Computed values

formula & space group & case & theory & remark & result \\
\hline
amorphous In-Ga-Zn-O (In:Ga:Zn = 1:3:6) & - & O atom (bonded to 1 In, 1 Ga and 2 Zn; 2.93 Å from the defect) at an O vacancy (charge +2; the missing O was bonded to 1 In, 2 Ga and 1 Zn; nearest metals Zn at 2.3 Å, In at 2.6 Å, Ga at 2.8 Å, Ga at 2.9 Å and Ga at 3.1 Å) & DFT (r2SCAN) & not checked against measurements; a learned potential made the glass; without the cell's charged background, about 0.2 eV higher per unit of positive charge; with the core hole its sign may differ & O 1s BE shift (initial state only) vs. mean O BE of the defect-free film 0.87 eV; initial-state ΔBE(O 1s) vs. the same atom without the defect 0.12 eV \\
surface dissociation step H2(ad) → 2 H(ad) on molybdenum(110) with a pre-existing chlorine coverage of 5.3 atoms per nm² & - & periodic surface cell of 1.12 square nanometres & harmonic transition-state theory on RPBE//rev-vdW-DF2 & the reactant is unbound in this method, so this means little & log10 k_f(200 °C) in s⁻¹ 12.5; log10 k_f(300 °C) in s⁻¹ 12.6; log10 k_f(400 °C) in s⁻¹ 12.6 \\
gaseous Co(allyl)(CO)2 & - & name: (allyl)dicarbonylcobalt & ωB97M-V without VV10//ωB97X-D3(BJ) & - & dipole moment μ 1.92 D \\
4H-silicon carbide & - & pair made of N substituting for C and an interstitial N atom, 4H polytype, charge +1, spin 1/2, on the quasi-cubic site of C, about Cs symmetry, nucleus: Si with 4 C at 1.80 to 1.88 Å, 1.8 Å from the atom with the most spin, mean of 2 alike & PBEsol on HSE06 geometries & - & Voronoi spin population of the atom 0.012 electrons \\
one Hf atom on a free-standing trigonal-prismatic (1H) MoSe2 monolayer missing one Se atom from its upper face & - & - & rev-vdW-DF2 on r2SCAN+rVV10 geometries & the same calculation in r2SCAN+rVV10 missed its lab check & binding strength at the deepest site, measured from the isolated atom (positive if bound) 6.64 eV; ΔE at the most stable site, relative to an adatom on the defect-free sheet -4.54 eV \\
fluorinated α-Al2O3(0001), with 15.3 F per nm² & - & reaction Al(hfac)3* → Al vacancy + Al(hfac)3(g) at a top Al atom (originally bonded to 3 O and 3 F), 1.37 nm² cell & r2SCAN+rVV10 & not checked against measurements & etch product desorption energy 1.23 eV \\
first intermediate in the aqueous cleavage of the Si-N bond of SiH2(NH2)-NHSiH3 (a cluster model of hydrogen-rich nitride or polysilazane) by H3PO4 & - & 3 further explicit waters, etchant at 1 mol/L, associative path; at this point: adduct & ωB97M-V/SMD//B3LYP-D4 & - & Wiberg index of the scissile Si–N bond to the leaving group 0.79; IAO charge on the central Si atom 1.26 e; leaving-nitrogen IAO charge -1.18 e; bond order (Wiberg) of the new Si–O linkage 0.45 \\
gas-phase reaction CuI + SiH3 → Cu + SiH3I & - & - & ωB97X-D3(BJ) & - & Si-I distance (new bond, second product) 2.42 angstrom; Mayer bond index for the Si-I bond formed in the second product 1.14; net charge on Si in the second product from Hirshfeld population analysis 0.28 e \\
amorphous Si3N4 with 4.3 NH2 and 4.3 NH per nm² & - & reaction NH2* + triazole → C2H2N3* + NH3 (triazole = 1,2,4-triazole), 1.16 nm² cell & r2SCAN+rVV10 & its edge-sharing tetrahedra may be unusually reactive; one patch of a glass that a learned potential made; the slab has a lower form & Si-N distance of the bond formed in the reaction, in the product geometry 1.78 angstrom \\
wurtzite AlN with Hf on 8.33% of the cation sites and C on 8.33% of the anion sites & - & stress-free, one quasi-random Al44Hf4C4N44 cell, single domain & DFT (PBEsol) & not checked against measurements & piezoelectric tensor component e33 2.26 C m⁻²; piezoelectric tensor component e31 -0.74 C m⁻²; piezoelectric tensor component e15 -0.27 C m⁻²; e31,f -1.52 C m⁻² \\
model native oxide of W: a-WO3, 4.1 OH nm⁻² & - & reaction O-H* + Ru(EtCp)2 → O-Ru(EtCp)* + EtCpH (Ru(EtCp)2 = bis(ethylcyclopentadienyl)ruthenium) at a full inhibitor layer of acetic acid (bound by AcOH + OH* → C2H3O2* + H2O; 3.4 per nm²), less one molecule per cell,, 1.46 nm² periodic slab model & optB88-vdW//r2SCAN+rVV10 & not checked against measurements; one patch of a glass that a learned potential made; the separated products may be too high & overall reaction energy, separated reactants to separated products 0.79 eV \\
clean Ru(0001) surface & - & reaction AlMe2(OiPr) → AlMe(OiPr)* + Me* (AlMe2(OiPr) = isopropoxodimethylaluminium) at a full inhibitor layer of acetylacetone (enol) (bound by Hacac → C5H7O2* + ½ H2; 2.5 per nm²), 1.57 nm² periodic slab model & r2SCAN+rVV10 & the inhibitors move aside, over an unknown barrier & r‡(Al–C) for the reacting atoms 3.17 angstrom; r‡(Al–Ru) for the reacting atoms 2.91 angstrom; r‡(C–Ru) for the reacting atoms 2.34 angstrom \\
a-In-Ga-Zn-O (In:Ga:Zn = 3:2:1) containing an H_i defect & - & E_F = E_CBM, μ = ½E(H2) & DD-PBE0 & a learned potential made the glass; not checked against measurements & standard deviation of the defect formation energy across sites (q = +1) 0.24 eV; formation energy standard deviation across sites (charge -1, -1 state restricted to the hydride) 0.30 eV \\
bare monoclinic HfO2(-111) & - & O atom (bonded to C; 5.3 Å above the adsorbate-free surface's top heavy atom) of intact adsorbed Mo(CO)6, coverage 0.76 per nm² & r2SCAN ΔSCF on r2SCAN+rVV10 geometries & its lab check passed, but had no case like this & O 1s binding energy (referenced to the vacuum level of the adsorbate-free surface, calibrated to one measured line) 537.88 eV; O 1s chemical shift referenced to the substrate's own O 1s line 2.40 eV; initial-state component of the O 1s binding energy shift with respect to the substrate line 1.74 eV; final-state component of the O 1s CLS (referenced to the substrate line) 0.66 eV \\
wurtzite Al0.67Sc0.33N co-doped with Ca (4.17% of cation sites) and Si (4.17% of cation sites) & - & fully relaxed, single Al28Sc16Si2Ca2N48 SQS & DFT (LDA) & - & longitudinal sound velocity v_33^D 8.45 km s⁻¹ \\
amorphous In-Ga-Zn-O (In:Ga:Zn = 4:2:3) & - & O atom (bonded to 3 In and 1 Zn at 2.05 to 2.26 Å), melt-quench model no. 1, without defects & r2SCAN with semicore states & such values missed their lab check; a learned potential made the glass & ¹⁷O NMR quadrupolar coupling parameter C_Q -2.37 MHz \\
hexagonal La2O3 & P-3m1 & B on O's site, on the 1a site with 6 La + 6 O neighbours at a mean 2.94 Å & DD-RSH-CAM & - & shortest B–La separation, defect charge -1 2.75 angstrom; B dopant offset from the lattice site at q = -1 0.00 angstrom; shortest B–La separation, defect charge -2 2.74 angstrom; B dopant offset from the lattice site at q = -2 0.00 angstrom; shortest B–La separation, defect charge -3 2.70 angstrom; B dopant offset from the lattice site at q = -3 0.00 angstrom \\
aqueous reaction SiF3(N(SiH3)2) + H3PO4 → SiF3(OP(O)(OH)2) + SiH3(NHSiH3) & - & in pure water, 1 M undissociated molecules, continuum solvation only & r2SCAN-D4/SMD//B3LYP-D4 & checked against only a few measurements & reaction free energy at 25 °C -17.3 kJ mol⁻¹ \\
InGaZnO4 & P2/m & Si on Ga's site next to a vacancy of In, Ga and Zn ordered in rows, charge -1, spin 1/2, on the In site with 6 O at a mean 2.19 Å, about C1 symmetry, nucleus: Si with 4 O at 1.62 to 1.68 Å, part of the defect, 3.82 Å from the atom with the most spin & r2SCAN on HSE06 geometries & - & Voronoi spin population of the atom 0.000 electrons \\
RhB & P63/mmc & (10-11) top surface, current along [-12-10], single crystal with fully diffuse surfaces & r2SCAN + a Boltzmann size-effect model & not checked against measurements; its bulk resistivity comes from a calculation that missed its lab check & electrical resistivity as a 5 nm thin film at 295 K 28.3 μΩ-cm; electrical resistivity as a 10 nm thin film at 295 K 19.2 μΩ-cm; electrical resistivity as a 20 nm thin film at 295 K 14.1 μΩ-cm \\
CH3OH* → CH2OH* + H* on Rh(111) already carrying 3.0 × 10¹⁴ CH2CHCH2/cm² & - & periodic surface cell of 1.01 square nanometres & harmonic transition-state theory on RPBE//rev-vdW-DF2 & any barrier to entering the layer is left out & log10 γ (reaction probability per gas-phase collision with the surface, no blocking by the layer, 300 °C) -14.1 \\
gas-phase dissociative electron attachment e⁻ + GeMe2(SiH3) → GeMe2⁻ + SiH3 & - & - & r2SCAN-D4//ωB97X-D3(BJ) & not checked against measurements & thermodynamic energy threshold E_thr at 0 K 1.30 eV \\
densified amorphous SiO2 network & - & one Kr atom & PBE0-D3(BJ) on r2SCAN+rVV10 geometries & not checked against measurements; the glass is a bond-switching model & median permeation activation energy E_P (5 cells, maximum along the most favorable pathway through the glass, measured from the free gas) 3.10 eV; median diffusion barrier over 5 cells (highest point on the lowest-barrier path through the glass, relative to the lowest-energy site) 2.80 eV \\
wurtzite Al0.75Sc0.25N co-doped with Ca (4.17% of cation sites) and Si (4.17% of cation sites) & - & fully relaxed, single Al32Sc12Si2Ca2N48 SQS & hybrid DFT (HSE06) & - & longitudinal sound velocity v_33^D 9.26 km s⁻¹ \\
gaseous IrOF & - & name: fluorooxoiridium & ωB97M-V//ωB97X-D3(BJ) & - & Ir 6s AO contribution to the ionized MO (vertical ionization) 53 %; Ir 5d AO contribution to the ionized MO (vertical ionization) 35 %; O 2p AO contribution to the ionized MO (vertical ionization) 10 %; r.m.s. radius of the orbital that loses an electron on vertical ionisation 1.4 angstrom \\
amorphous Ga2O3 & - & O atom (bonded to 3 Ga; to 4 Ga without the defect; 3.26 Å from the defect) at an O vacancy (charge +2; the missing O was bonded to 3 Ga; nearest metals Ga at 2.2 Å, Ga at 2.4 Å, Ga at 2.7 Å, Ga at 3.4 Å and Ga at 3.5 Å) & DFT (r2SCAN) & such values missed their lab check; a learned potential made the glass & ¹⁷O NMR quadrupolar coupling parameter C_Q 3.72 MHz; η_Q 0.88 \\
amorphous In-Ga-Zn-O (In:Ga:Zn = 4:1:1) & - & In atom (bonded to 5 O; 3.60 Å from the defect) at interstitial H (charge -1; as H on metal; nearest metals In at 1.8 Å, In at 2.5 Å, In at 2.9 Å, Zn at 3.3 Å and Zn at 3.5 Å) & LAK on r2SCAN geometries & such values missed their lab check, which had only other elements; a learned potential made the glass; usually not the lowest form at this charge; includes a lasting rearrangement of the glass & ¹¹⁵In nuclear quadrupole coupling constant (C_Q) -280 MHz \\
the gas-phase dissociation CHBr2 → CBr2 + H & - & - & r2SCAN-D4//ωB97X-D3(BJ) & not checked against measurements & bond dissociation energy at 0 K 3.79 eV \\
Cl-segregated Mo(110)/Ti(0001) coincidence interface & - & one solute per 1.05 nm² of interface, lattice-matched at 15:14 surface cells with a 0.4° twist, mismatch strain of 1.4% and -0.6% taken up by Ti & RPBE & not checked against measurements; an idealized interface, with no sites tried inside the Ti; the partner has distorted; a lower, rearranged form isn't counted & E_seg at the most favorable segregation site, relative to a substitutional site in bulk Mo (negative if bound) -1.63 eV \\
orthorhombic AlHf & Cmcm, No. 63 & random vacancies on the Hf sublattice, concentration 12% on the hafnium sublattice, 6.2 per 100 sites overall & r2SCAN on PBEsol geometries & - & g(E_F), electronic density of states per atom at the Fermi level 0.57 states/(eV atom) \\
pseudomorphic Ir on Au(111) & - & - & RPBE & the same calculation in r2SCAN+rVV10 missed its lab check on wetting & energy cost per film atom of growing monolayer 1 from strain-free bulk metal (negative when wetting is favoured) 1.56 eV; energy per atom to add ML 2, referenced to strain-free bulk metal 0.12 eV; energy per atom to add ML 3, referenced to strain-free bulk metal 0.22 eV; change in surface energy on adding the first monolayer, relative to the bulk metal 3.28 J/m2; binding energy per atom of the first monolayer relative to free atoms (positive = bound) 4.97 eV; energy per atom to bury the first monolayer beneath the top substrate layer -0.48 eV \\
orthorhombic scandium monosilicide (ScSi) & Cmcm, No. 63 & 0.2 atomic percent excess scandium & RPBE + dilute-defect thermodynamics & the same calculation in r2SCAN missed its lab check on diffusion in compounds & c-axis effective activation energy for diffusion mediated by Sc vacancies at 300 °C, E_f + E_m 5.60 eV; c-axis effective activation energy for diffusion mediated by Si vacancies at 300 °C, E_f + E_m 0.97 eV; Arrhenius activation energy of D_c for the Sc antisite-vacancy pair at 300 °C, including defect formation and migration 1.74 eV; effective E_a of diffusion by the divacancy mechanism at 300 °C, c direction, sum of formation and migration energies 4.41 eV; Q_eff (Sc interstitial, ∥ c, 300 °C), formation plus migration 4.78 eV; Q_eff (Si interstitial, ∥ c, 300 °C), formation plus migration 5.88 eV \\